DFT results

first transition state in the aqueous cleavage of the Si-O bond of Si(OSiH3)2(CH3)-OSiH3 (a cluster model of a low-k organosilicate) by H2O2 (keeping its O-O bond), 3 further explicit waters, etchant at 1 mol/L, associative path; at this point: Si-O forms and 2 H transfers; ωB97M-V/SMD//B3LYP-D4; Wiberg bond index of the Si–O bond to the leaving group 0.65; net atomic charge of the silicon centre from intrinsic atomic orbitals 1.75 e; intrinsic atomic orbital (IAO) charge of the departing oxygen -0.99 e; WBI(Si–O, forming) 0.45
pristine AlN (10-10) facet, Cl atom (bonded to Hf, and to Al of the surface; one of 4 alike) of intact adsorbed HfCl4, coverage 1.08 × 10¹⁴ cm⁻²; r²SCAN ΔSCF on r²SCAN+rVV10 geometries (remark: its lab check passed, but had no case like this); binding energy E<sub>b</sub> of the chlorine 2p3/2 level with respect to the vacuum level of the surface without adsorbates (calibrated to one measured line) 204.49 eV
a free-standing (001) film of 6 cation layers cut from tetragonal (P42/nmc) HfO2, indexed on a 3.6 × 3.6 × 5.2 Å cell, with 1 × (O added as a peroxide) on each face per 25 Å² cell; r²SCAN+rVV10 (remark: not checked against measurements); energy of the uncleaved crystal above the bulk monoclinic phase (space group P21/c) 127.8 meV per cation
Si–C bond cleavage in Si(OH)<sub>3</sub>-CH<sub>2</sub>SiH<sub>3</sub> (SiC or SiCO cluster model) via acid hydrolysis with H<sub>3</sub>O⁺ in water, 1 further explicit water, etchant at 1 mol/L, dissociative path; ωB97M-V/C-PCM//B3LYP-D4 (remark: this method missed its lab check; with so few waters the separated reactants lie too high, so the etchant seems too reactive); ΔG‡ at 25 °C (maximum rise in G from the reactants or any prior minimum) 143.1 kJ mol⁻¹; per-bond log10 TST rate (rate in s⁻¹) for 1 M etchant at T = 25 °C -12.3